gaseous Sb(OEt)2⁺, singlet, cation of: diethoxoantimony; ωB97X-D3(BJ); Hirshfeld charge on the Sb atom 0.92 e; least positive Hirshfeld charge on one ethoxo ligand 0.03 e; most positive Hirshfeld charge on one ethoxo ligand 0.06 e